{"compound": "Pd adatom on a free-standing 1T-HfS2 monolayer containing a single top-layer S vacancy", "method": "RPBE on r2SCAN+rVV10 geometries", "remark": "not checked against measurements", "activation energy for passing through the sheet from above, starting from the landing site [eV]": 2.68, "Eb(bottom→top) through the sheet, referenced to the landing site [eV]": 1.30}
{"compound": "initially unpassivated gold (100) surface with bromine adsorbed to an areal density of 3.0 atoms/nm²", "system": "reaction HBr(g) → Br(surface) + 1/2 H2(g), 1.34 nm² surface cell", "method": "RPBE//r2SCAN+rVV10", "remark": "r2SCAN+rVV10 missed its lab check", "average reaction energy from zero to this coverage [eV]": -0.29}
{"compound": "TiBr4 adsorbed on bare Ru(0001)", "system": "coverage 0.99 per nm², intact", "method": "rev-vdW-DF2", "remark": "partly dissociated, with a bond stretched by over 18%", "shortest bond from adsorbate Ti to surface Ru [Å]": 2.39}
{"compound": "initially unpassivated molybdenum (110) surface with hydrogen adsorbed to an areal density of 10.7 atoms/nm²", "system": "reaction 1/2 H2(g) → H(surface), 0.84 nm² surface cell", "method": "rev-vdW-DF2//r2SCAN+rVV10", "remark": "r2SCAN+rVV10 missed its lab check", "average reaction energy from zero to this coverage [eV]": -0.71, "average ΔE of reaction over the coverage range from 7.2 per nm² to the present coverage [eV]": -0.67}
{"compound": "methylated amorphous SiO2 (a model of SiOCH), with 2.8 Si-CH3 and 1.4 OH per nm²", "system": "H2O adsorbed on a full inhibitor layer of bis(dimethylamino)dimethylsilane (bound by SiMe2(NMe2)2 + H* → SiC4H12N* + C2H7N; 0.7 per nm²), 1.45 nm² cell, gas at 10 Pa", "method": "transition-state theory on HSE06-D3(BJ)//r2SCAN+rVV10", "remark": "r2SCAN+rVV10 missed its lab check on layers' densities and losses; one patch of a glass that a learned potential made; the slab may have a lower form", "log10 θeq of the intact molecule at 250 °C, neglecting reactions": -8.0}
{"compound": "amorphous Si3N4 with 4.3 NH2 and 4.3 NH per nm²", "system": "etch step (*N)3Si(NH2) + H2O(g) → (*N)3Si(OH) + NH3(g) (H2O replacing NH2), at the Si that starts bonded to N at 1.72, N at 1.75, N at 1.77 and N at 1.77 Å, whose 1.72 Å bond breaks, 1.16 nm² cell", "method": "HSE06-D3(BJ)//r2SCAN+rVV10", "remark": "not checked against measurements; one patch of a glass that a learned potential made; one site of one small amorphous model; the surface is metastable, as it has a lower form", "pre-reaction adsorption energy (negative = favorable) [eV]": -0.71}
{"compound": "wurtzite AlN with Mg on 16.7% of the cation sites and Zr on 16.7% of the cation sites", "system": "(0001) film at -1% biaxial strain, one quasi-random Al32Mg8Zr8N48 cell", "method": "r2SCAN+rVV10", "average effective coordination number of Al": 3.9, "mean bond length around Al [Å]": 1.896, "average effective coordination number of Mg": 3.9, "mean bond length around Mg [Å]": 2.053, "average effective coordination number of Zr": 3.9, "mean bond length around Zr [Å]": 2.055}
{"compound": "the gas-phase dissociative electron attachment e⁻ + Zn(NH2) → Zn + NH2⁻", "method": "CCSD(T)//ωB97X-D3(BJ)", "remark": "not checked against measurements", "0 K thermochemical limit for the reaction [eV]": 0.33}
{"compound": "(310) AlCu surface", "space_group": "C2/m, No. 12", "system": "outer planes as cut: Cu/Al/Cu/Al at depths of 0.0/0.2/0.6/0.9 Å, axes: 12.1 × 4.1 × 6.9 Å", "method": "r2SCAN+rVV10//rev-vdW-DF2", "remark": "not checked against measurements", "surface energy σ (at mid-range chemical potentials) [J/m^2]": 2.02}
{"compound": "wz-AlN with a cation-site In concentration of 33.3%", "system": "(0001)-oriented film at +3% biaxial strain, single Al32In16N48 special quasirandom structure, lowest unconstrained polarization-switching path found for 48 formula units", "method": "r2SCAN+rVV10", "remark": "not checked against measurements", "switching barrier Eb [meV per formula unit]": 82.2}
{"compound": "isolated nickel atom on a free-standing hexagonal BN monolayer with a divacancy", "method": "RPBE on r2SCAN+rVV10 geometries", "remark": "not checked against measurements; leaving the opening costs more", "Eb for penetration through the sheet, from the landing site [eV]": 0.41}
{"compound": "β-Ga2O3", "space_group": "C2/m", "system": "C on O's site next to Ti on Ga's site, in its lowest form at each charge", "method": "DD-r2SCAN", "remark": "not checked against measurements", "algebraically smallest eigenvalue of Pij, the elastic dipole tensor, in the +1 charge state with EF at the valence-band edge (positive if the crystal expands) [eV]": -3.4, "intermediate principal double-force moment of the defect (elastic dipole, positive = expansive), charge +1, Fermi level at the top of the valence band [eV]": 9.4, "largest principal value of the elastic dipole tensor in charge state +1 with the Fermi level at the VBM (positive for lattice expansion) [eV]": 12.6}
{"compound": "gas-phase dissociation iPr-fmd⁺ (rearranged) → (CH3)2CHNCHN + iPr⁺", "system": "parent molecule: the neutral radical of the N,N'-diisopropylformamidinato ligand", "method": "ωB97M-V//ωB97X-D3(BJ)", "remark": "not checked against measurements", "energy of dissociation at 0 K [eV]": 4.87}
{"compound": "benzaldehyde adsorbed on W(110), with half a layer of O in threefold hollows (2×1)", "system": "intact molecule, surface coverage 0.88 nm^-2", "method": "r2SCAN+rVV10", "slab deformation energy [eV]": 0.27, "ΔE_def of the adsorbate [eV]": 2.43, "interaction term of the adsorption energy, with adsorbate and surface in their deformed geometries [eV]": -4.60, "nonlocal vdW term of the adsorption energy [eV]": -0.61}
{"compound": "Cu", "space_group": "Fm-3m, No. 225", "system": "Cu-site Bi at the energy barrier top for 1/2[1-10] shear on (110)", "method": "RPBE on r2SCAN geometries", "remark": "not checked against measurements", "segregation energy at the site closest to the fault plane (negative = bound) [eV]": -0.391}
{"compound": "CoMo2B2", "space_group": "Immm, No. 71", "system": "(101) single crystal, transport along [11-1], fully diffuse surface scattering (p = 0)", "method": "r2SCAN + a Boltzmann size-effect model", "remark": "not checked against measurements; its bulk resistivity comes from a calculation that missed its lab check", "line resistivity at 295 K (5 nm CD, aspect ratio 1) [μΩ-cm]": 47.7, "line resistivity at 295 K (10 nm CD, aspect ratio 1) [μΩ-cm]": 35.1, "line resistivity at 295 K (20 nm CD, aspect ratio 1) [μΩ-cm]": 28.9}
{"compound": "the aqueous oxidation of the Si-H bond of Si(OSiH3)3-H (a cluster model of silicon's native oxide) by ClO⁻", "system": "3 further explicit waters, etchant at 1 mol/L, multistep oxidation", "method": "ωB97M-V/C-PCM//B3LYP-D4", "remark": "this method missed its lab check; the change with temperature is unreliable", "log₁₀(k_TST/s⁻¹) per bond (80 °C, [etchant] = 1 M)": 0.9}
{"compound": "4H-SiC (P63mc) with B on 6.25% of the Si sites (3.0×10²¹ cm⁻³)", "system": "periodic array of neutral dopants, site beside 4 C (hexagonal), at the undoped r2SCAN lattice, site symmetry 3m, no spin-orbit coupling", "method": "r2SCAN meta-GGA", "remark": "not checked against measurements; another form is close in energy, and other methods may prefer it", "hole–dopant scattering potential (rms matrix element × cell volume) for states 1.18 Å⁻¹ apart and 0.60 eV from the band edge [eV Å³]": 35}
{"compound": "polar o-HfO2 with 12.5% of the cations replaced by La and 3.12% of the O sites left vacant as compensation", "system": "stress-free, one Hf28La4O62 SQS, monodomain, 1 = long axis, 3 = polarization direction with fluorite as the nonpolar reference", "method": "DFT (PBEsol)", "remark": "not checked against measurements", "elastic constant C44 [GPa]": 70, "elastic constant C55 [GPa]": 58, "elastic constant C66 [GPa]": 83}
{"compound": "amorphous InGaZnO_x (In/Ga/Zn molar ratio 3/2/1)", "system": "O atom (bonded to 2 In, 1 Ga and 1 Zn; 3.39 Å from the defect) at an O vacancy holding two H (charge +2; as one H on metal and a hydroxyl; the missing O was bonded to 2 In and 1 Zn; nearest metals In at 1.9 Å, Zn at 2.3 Å, In at 2.6 Å, Ga at 2.9 Å and Ga at 3.3 Å)", "method": "r2SCAN meta-GGA", "remark": "such values missed their lab check; a learned potential made the glass", "¹⁷O C_Q [MHz]": -1.41, "electric field gradient asymmetry parameter": 0.58}
{"compound": "ZnTe", "space_group": "F-43m, No. 216", "system": "shear displacement of 1/2[1-10] across the (111) slip plane, on the shuffle plane, slip plane compressed equibiaxially by 2%", "method": "HSE06 on r2SCAN geometries", "remark": "not checked against measurements", "unstable SFE with both in-plane and out-of-plane relaxation [mJ/m²]": 646}
{"compound": "4H-SiC (P63mc) with Ge on 6.25% of the C sites (3.0×10²¹ cm⁻³)", "system": "periodic array of neutral dopants, site beside 4 Si (hexagonal), at the undoped r2SCAN lattice, site symmetry 3m, no spin-orbit coupling", "method": "LAK on r2SCAN geometries", "remark": "not checked against measurements; another form is close in energy, and other methods may prefer it; the valence band edge is ill-defined", "calculated mean energy of the second-lowest impurity band in the gap (above the valence band edge) [eV]": 0.82, "calculated bottom of the second-lowest impurity band in the gap (above the valence band edge) [eV]": -0.12, "calculated top of the second-lowest impurity band in the gap (above the valence band edge) [eV]": 1.56, "filling of the second-lowest impurity band in the gap [%]": 100, "share on Ge of the second-lowest impurity band in the gap [%]": 35, "share on Ge's neighbors of the second-lowest impurity band in the gap [%]": 28}
{"compound": "a-InGaZnO4 at a low density of 4.75 g/cm³", "system": "O atom (bonded to 1 In, 1 Ga and 1 Zn; 2.90 Å from the defect) at an O vacancy holding one H (charge -1; as H on metal; the missing O was bonded to 2 In and 1 Ga; nearest metals Ga at 1.8 Å, In at 2.2 Å, Zn at 2.7 Å, Ga at 3.0 Å and In at 3.2 Å)", "method": "LAK on r2SCAN geometries", "remark": "such values missed their lab check; a learned potential made the glass; it may ionize in a larger cell; metals trap two of the electrons, and in HSE06 such forms are almost never as stable as charge +1", "¹⁷O C_Q [MHz]": 4.74}
{"compound": "CH2CH2CH2CHCH ring adsorbed on Ni(111)", "method": "rev-vdW-DF2", "remark": "this method missed its lab check", "surface binding energy of the adsorbate, Eb (negative if bound) [eV]": -1.13, "formation energy relative to CH4(g) and H2(g) [eV]": 3.68}